{"compound": "orthorhombic Ca₂Co₂Ir₃B₄", "space_group": "No. 69", "method": "r²SCAN", "interband ε2 (0.5 eV)": 31, "interband ε2 (0.75 eV)": 27, "interband ε2 (1 eV)": 31, "interband ε2 (1.25 eV)": 31, "interband ε2 (1.5 eV)": 23, "interband ε2 (2 eV)": 16}